Computed values

When delafossite PdCoO2 is calculated with HSE06, the volume is 10.2 Å³/atom.
When Tl2Ag2SeTe (P-6m2) is calculated with SCAN+rVV10, the volume is 27.3 Å³/atom.
When Be2Sn2P3Sb (#5) is calculated with PBEsol, the calculated band gap is 0.22 eV.
When La2NCl (#166) is calculated with MACE-MPA-0 (machine-learned potential) (remark: without LO-TO splitting), the highest zone-center phonon frequency is 279 cm-1.
When Mo2W7 (#164) is calculated with r2SCAN, the calculated band gap is 0.00 eV.
We ran PBEsol on Mg2NiN2 (#12) ((001) biaxial strain, ε = +1.5%) and found that its lowest optical phonon at the zone centre (negative if imaginary) is 135.9 cm⁻¹.
We ran HSE06 on VPtGa (#216) and found that its calculated smallest direct gap is 1.255 eV.
When RbScS2 (#166) is calculated with LDA, the lowest optical phonon at the zone centre (negative if imaginary) is 95.38 cm⁻¹.
We ran PBEsol on BaMg2O3 (#71) ((100) biaxial strain, ε = +0.8%) and found that its calculated smallest direct gap is 3.246 eV.
When L12 TiRh3 (uniaxially strained by -1.5% along [001]) is calculated with PBEsol (remark: without LO-TO splitting), the highest zone-center phonon frequency is 229 cm-1.
We ran PBEsol on Ge2PtS2Te (#156) and found that its elastic constant C33 is 77.47 GPa, its elastic constant C44 is 33.74 GPa, its Poisson's ratio (Hill average) is 0.363, its longitudinal speed of sound in a polycrystal is 3.752 km/s, its transverse speed of sound in a polycrystal is 1.739 km/s and its elastic Debye temperature is 217.3 K.
We ran HSE06+D3(BJ) on BrF5 (Cmc21) and found that its lowest optical phonon at the zone centre (negative if imaginary) is -26.19 cm⁻¹.
When TiIn (Pmma) is calculated with TPSS, the volume is 18.9 Å³/atom.
When GaAlB3N5 (#160) (20 GPa) is calculated with PET-OMAD-S (machine-learned potential) (remark: without LO-TO splitting), the highest zone-center phonon frequency is 1265 cm-1.
When LaRh3Al2 (#191) is calculated with HSE06, the volume is 17.2 Å³/atom.
When Sn4PbGeSi2 (Cm) (+1.5% biaxial strain in the (001) plane) is calculated with r2SCAN, the density of states within about 0.2 eV of the Fermi level is 0.098 states/eV per atom, the energy relative to the unstrained cell is 3.743 meV/atom and the mean in-plane stress, positive in tension is 1.297 GPa.